compound; system; functional; remark; niobium character of the conduction band edge [%]; exchange splitting of the conduction band minimum (minority minus majority spin) [eV]
Nb-doped rutile GeO2 (P42/mnm) with 6.25% of the Ge sites substituted (2.2×10²¹ cm⁻³); neutral dopants on a regular lattice, r2SCAN cell of the dopant-free crystal, SOC off; r²SCAN; not checked against measurements; 0.7; 0.012